[HSE06] hexagonal B₄Se₃S₃ [P-62c, no. 190]: calculated band gap = 2.67 eV
[r2SCAN+rVV10] ScIn2W2N4 [R-3m]: modulus of rigidity = 88 GPa, modulus of elasticity = 227 GPa